First-principles data

vapor-phase abstraction reaction of Al(C2H5)3 with fluorine atoms producing Al(CH3CH)(C2H5)2 and HF
functional: ωB97X-D3(BJ)
activation entropy ΔS‡ at 298 K and 1 bar for the doublet pathway from isolated reactants: -107.2 J/(mol K)
zero-point energy correction to the activation enthalpy from separated reactants (doublet pathway): -3.5 kJ mol⁻¹